Simulation summary

Compound	Space group	Case	Method	VBM depth below vacuum [eV]
(101) ZnYAsO surface	No. 129	top layer As, then ZnO, from the bulk band edges	HSE06	5.05
CsHg5Cl11	C2/m	(110) surface, ending in Cl over Cl and Hg, from the bulk band edges	HSE06	7.86
(10-2) BiAsTe3 surface	No. 11	top layer Te, then BiTe, As and Te, from the bulk band edges	HSE06	5.35
(01-11) NbRb2F6 surface	No. 164	top layer 2 F, then F, from the bulk band edges	r2SCAN	3.78
SrBiO3	P21/c	(001) surface, ending in O over 2 Sr, from the bulk band edges	HSE06	3.56
(01-1) Ba3Sb2O6 surface	No. 2	top layer Ba, then O, from the bulk band edges	r2SCAN	3.63
Sn2WO5	P21/c	(110) surface, ending in SnO over O, half a plane of Sn2O2 and SnWO, from the bulk band edges	r2SCAN+rVV10	5.90
Ba2GeTe2Se2	P21/m	(001) surface, ending in Ba over Te, from the bulk band edges	HSE06	4.00